First-principles data

Co7Al8 in P4/m by BEEF-vdW (remark: the magnetic order is undecided) → net magnetic moment μ 0.00 μ_B/atom